| Compound | Symmetry | Theory | r2SCAN volume at 300 K including vibrational effects [Å3/atom] |
|---|---|---|---|
| Sc6Fe16Ga7Si | Fm-3m | r2SCAN, at 300 K with vibrations | 14.91 |
| Ni-Zn compound NiZn₂ | Immm | r2SCAN, at 300 K with vibrations | 12.46 |